- MoO3 adsorbed on Mo(110): RPBE//rev-vdW-DF2 (remark: the same calculation in rev-vdW-DF2 missed its lab check on binding energies; some starts fell apart, so it may be short-lived) adsorption free energy in the harmonic approximation at 200 °C and 10 Pa -3.11 eV, adsorption free energy in the harmonic approximation at 300 °C and 10 Pa -2.83 eV, adsorption free energy in the harmonic approximation at 400 °C and 10 Pa -2.55 eV